Calculated properties

| compound | symmetry | functional | Voigt–Reuss–Hill shear modulus [GPa] | E_Hill [GPa] | highest Γ-point phonon frequency of the simulation cell [cm-1] | enthalpy of mixing ΔH_mix from the C2 end members Cu2CdSiSe2Te2 and Ag2CdSiSe2Te2 [meV atom⁻¹] | Poisson's ratio (Voigt–Reuss–Hill average) | longitudinal sound speed in the polycrystalline material [km/s] |
|---|---|---|---|---|---|---|---|---|
| CuAgCdSiSe2Te2 | P1 | PBEsol0 | 20.93 | 56.03 | 409.5 | 1.526 | 0.339 | 3.840 |